DFT results

crystal	symmetry	case	method	remark	result
GeVO4(100) slab	#65	top layer O, then GeVO2	r2SCAN+U	-	surface energy 0.83 J/m²
KNaNdTaO5	P4/nmm	Na vacancy	r2SCAN with HSE06 band edges	-	zero phonon line (electron capture at charge 0) 3.81 eV; relaxation energy (electron capture at charge 0) 1.77 eV; mean phonon energy (electron capture at charge 0) 49 meV; lower bound on the Huang Rhys factor (electron capture at charge 0) 36.3; classical barrier to nonradiative capture (electron capture at charge 0) 0.59 eV; emission peak if radiative (electron capture at charge 0) 2.04 eV
bixbyite indium oxide(111) slab	#206	top layer 3 O, then 3 O and 3 O	r²SCAN	-	filled surface states above valence top 0.44 eV; tensile surface stress averaged over directions 2.2 N/m
ZnSiAsP	I212121	P on As's site, in the growth that favours it most	r2SCAN with HSE06 band edges	-	formation energy with Fermi level in mid gap -0.05 eV
1:2 ordered perovskite barium magnesium niobate(01-12) slab	-	top layer half a layer of O, then BaNbO	r²SCAN	-	calculated gap at face 3.30 eV
Ta3Bi7O18	#1	interstitial bismuth, in the growth that favours it most	r2SCAN with HSE06 band edges	further charges may be stable	formation energy with Fermi level in mid gap 1.72 eV
Mn2Ba2OSe2F2	#139	migration of the barium interstitial, ion charge: 2, path: the easiest	r2SCAN on a learned potential's paths	-	migration barrier 0.69 eV
V2O5 (vanadium pentoxide)	#62	oxygen vacancy, site 4c at 0.29 0.25 0.88, in equilibrium with the phases into which the crystal would decompose	r2SCAN+rVV10 with HSE06 band edges	further charges may be stable	formation energy with Fermi level in mid gap -0.45 eV